First-principles data

r2SCAN meta-GGA run on 4H-SiC (space group P6₃mc) in which V replaces 6.25% of the Si atoms (3.0×10²¹ cm⁻³), periodic array of neutral dopants, site beside 4 C (quasi-cubic), at the undoped r2SCAN lattice, no spin-orbit coupling (remark: not checked against measurements) finished: VBM shift upon doping, with host-core alignment = -0.142 eV, Bloch character retained by the valence band edge = 83 %, proportion of the VBM wavefunction residing on V = 1.1 %, exchange splitting of the valence band maximum (minority minus majority spin) = 0.003 eV, CBM shift upon doping, with host-core alignment = -0.044 eV, CBM spectral weight = 80 %
RPBE on rescaled rev-vdW-DF2 geometries run on Mn substituting for one Ru atom 0.8 Å beneath the stepped Ru(10-15) surface (remark: the same calculation in rev-vdW-DF2 missed its lab check on pure metals; its moment differs between functionals, so its structure may too) finished: substitution energy relative to an isolated Mn atom and bulk Ru = -3.55 eV, E_segr from a like site at 3.9 Å depth to this site (negative if exothermic) = -0.30 eV
HSE06 ΔSCF on r2SCAN geometries run on 4H-silicon carbide, pair made of a P dopant on a C site and a Ti dopant on a Si site (PC–TiSi), 4H polytype, charge +1, on the C site with 4 Si at 1.89 Å and the Si site with 4 C at 1.88 to 1.89 Å, atom: P with 3 Si at 2.16 Å and 1 Ti at 2.39 Å, part of the defect (remark: such values missed their lab check, which had only other elements) finished: ΔEB(P 2p) relative to P_Si (q = +1) = -3.49 eV
HSE06 hybrid DFT run on HfO2 (Pca21), C on O's site next to Zr on Hf's site, charge +1, spin 1/2, on the O site with 4 Hf at a mean 2.18 Å, about C1 symmetry, nucleus: O with 2 Hf at 2.03 to 2.08 Å and 1 Zr at 2.24 Å, 2.56 Å from the atom with the most spin (remark: the electron may be partly the host's own) finished: ¹⁷O isotropic hyperfine coupling constant = -20.1 MHz, anisotropic part b of the ¹⁷O hyperfine interaction (A∥ = a_iso + 2b) = -6.40 MHz, e²qQ/h for ¹⁷O = 1.90 MHz, EFG asymmetry parameter η = 0.18, spin-up minus spin-down electron count in the atom's Voronoi cell = 0.043 electrons, local s-channel spin population (PAW-sphere projection) = 0.002 electrons
PBEsol ΔSCF on r2SCAN+rVV10 geometries run on Si0.5Ge0.5(100)(2×1) surface with one hydrogen atom bonded to each end of every dimer, surface Si atom (bonded to 3 Ge, and to Ti of the adsorbate; level with the adsorbate-free surface's top heavy atom) beside the adsorbed product of the step Si-H* + TiCl4 → Si-TiCl3* + HCl, θ = 0.82 nm⁻² (remark: its lab check passed, but had no case like this; one random arrangement of the alloy; the product may have lower forms) finished: binding energy Eb of the silicon 2p3/2 level with respect to the vacuum level of the surface without adsorbates (calibrated to one measured line) = 103.87 eV, Si 2p3/2 core-level shift with respect to the substrate line = -0.21 eV
ωB97X-D3(BJ) run on transition state for gas-phase abstraction from Zn(C2H5)2 by atomic oxygen to give Zn(CH3CH)(C2H5) and OH, triplet pathway finished: absolute value of the imaginary frequency = 1575 cm^-1, Zn···O separation in the additional bonding contact between the reactants = 1.82 angstrom, Zn-O Mayer bond order (extra bond between the reactants) = 0.86, C···O separation in the additional bonding contact between the reactants = 2.40 angstrom, C-O Mayer bond order (extra bond between the reactants) = 0.12, net Hirshfeld charge on the first reactant moiety = 0.39 e
LDA + Landauer transport run on Mo on the Ni site at the (101) twin boundary in MnP-type NiSi, 0.99 solute atoms/nm² (remark: the same calculation in r2SCAN missed its lab check on pure metals' clean boundaries; a lower structure may exist; what a magnetic solute adds depends strongly on the functional; the functionals differ on the solute's moment; may not be converged; its magnetic state is unsure) finished: specific resistance, ↑ spin channel only = 3.40 fΩ m², spin-down RA product = 3.40 fΩ m²
r2SCAN-D4//ωB97X-D3(BJ) run on gas-phase reaction Ta(CH3)3Cl2 + HI → Ta(CH3)3ClI + HCl (remark: the same calculation in ωB97M-V missed its lab check on transition metals' reaction enthalpies) finished: reaction enthalpy ΔHr (298 K) = 26.9 kJ mol⁻¹
harmonic transition-state theory on optB88-vdW//rev-vdW-DF2 run on reaction Ni(CH2CHCH2)(Cp)* → Ni(cyclo[CCHCHCHCH])(CH2CHCH2)* + H* on Ni-terminated δ-Ni2Si(100) (axes b < a < c) precovered with 4.8 I per nm², 1.05 nm² surface supercell (remark: the same calculation in rev-vdW-DF2 missed its lab check on clean surfaces' barriers; the layer rearranges into a higher form than its reference, and a lower one may exist; may be too fast, as any rise to the separated fragments isn't counted) finished: base-10 logarithm of the forward reaction rate constant in s⁻¹ at 200 °C = -6.4, base-10 logarithm of the forward reaction rate constant in s⁻¹ at 300 °C = -3.2, base-10 logarithm of the forward reaction rate constant in s⁻¹ at 400 °C = -1.0, log₁₀ of the reaction probability per gas-surface collision at 300 °C, without blocking by the layer = -12.1
RPBE on rescaled r2SCAN geometries run on tantalum nitride (P-62m), bromine trapped by the nitrogen vacancy, Br with 5 Ta and 6 N neighbors, including N vacancy formation, chemical potentials from gaseous Br2 for Br and the pure element for N (remark: not checked against measurements) finished: E_sol (no ZPE) = 8.68 eV, impurity solution energy after r2SCAN zero-point correction = 8.73 eV
PBEsol ΔSCF on r2SCAN geometries run on TiN(111)/o-Hf0.5Zr0.5O2/TiN(111) heterostructure with extra O at an areal density of 5.6 nm⁻², O atom (bonded to 1 Al at 1.78 Å, 1 Hf at 2.10 Å and 1 Zr at 2.22 Å; bonded to the added Al; 3.7 Å into the orthorhombic Hf0.5Zr0.5O2 from the electrode's outer plane that the polarization points away from) at Al on Zr's site (3.1 Å into the orthorhombic Hf0.5Zr0.5O2 from the electrode's outer plane that the polarization points away from) in a stack (remark: atoms' shifts narrowly missed their lab check; one small model of the interface; the oxide has a head-to-head domain wall; the oxide's binding energies are probably too high) finished: O 1s BE (vs. EF, calibrated to one measured line) = 531.40 eV
r2SCAN on HSE06 geometries run on HZO (Pc), Ta dopant on a Hf site (TaHf), polar orthorhombic phase, Hf and Zr in alternate (001) planes, charge 0, spin 1/2, about C1 symmetry, nucleus: Ta with 7 O at 2.03 to 2.27 Å, part of the defect and with the most spin (remark: transition-metal guests' couplings missed their lab check; the orbital term is left out, and may be large; the isotropic part lacks core polarization; in a test radical the isotropic part was over 25% off the all-electron value) finished: A_dip(¹⁸¹Ta) (A∥ = A_iso + 2A_dip) = -62.1 MHz